First-principles data

ScPd2Ag [P4/mmm] was studied in PBEsol, where its θ_D from the mean sound velocity equals 339.5 K. Re3Al2Si4 [C2] was studied in PBEsol, where its θ_D from the mean sound velocity equals 504.1 K. Within PBEsol, Li3GaI4 [I4/mmm] is found to have a θ_D from the mean sound velocity of 185.7 K. Within PBEsol, ScZrNi2 [Fm-3m] is found to have a θ_D from the mean sound velocity of 343.4 K.